Ag2HgZn2 [P4/mbm] | r2SCAN+rVV10 | bulk modulus K 95 GPa
barium copper oxide (BaCu3O4) [No. 65], temperature: 300 | Boltzmann equation in r2SCAN+U | mean relative phonon linewidth at 300 K (r2SCAN+U) 2.6 % | coherence fraction κC/κL at 300 K (r2SCAN+U, BTE) 6.46 %
lithium cobalt tantalum oxide (Li3CoTa2O8) [No. 12] | r2SCAN+rVV10 | ρ_calc 6.51 g/cc | decomposition energy (negative if stable) 142 meV per atom | cohesive energy 6.02 eV atom⁻¹
aluminum chromium sulfide (Al3CrS6) [No. 146] | r²SCAN | Λ at κ_cum/κL = 0.5 (r2SCAN phonon BTE, 300 K) 32.9 nm | four-phonon scattering fraction for heat-carrying modes at 300 K from the Boltzmann transport equation with r2SCAN 3.4 %